First-principles data

r²SCAN gives a complex of zirconium-site gallium and zirconium-site strontium in monoclinic ZrO2 (q = -3) (remark: such values missed their lab check) an initial-state O 1s binding-energy shift from the perfect crystal (one atom 3.3 Å from the defect's centre, the lower in value of 2 sorts there) of -1.03 eV, an initial-state O 1s binding-energy shift from the perfect crystal (one atom 3.3 Å from the defect's centre, the higher in value of 2 sorts there) of -0.95 eV, an initial-state O 1s binding-energy shift from the perfect crystal (one atom 3.4 Å from the defect's centre) of -1.29 eV, an initial-state O 1s binding-energy shift from the perfect crystal (one atom 3.5 Å from the defect's centre) of -0.52 eV, an initial-state O 1s binding-energy shift from the perfect crystal (one atom 3.9 Å from the defect's centre) of -0.34 eV and an initial-state O 1s binding-energy shift from the perfect crystal (one atom 4.0 Å from the defect's centre) of -0.82 eV.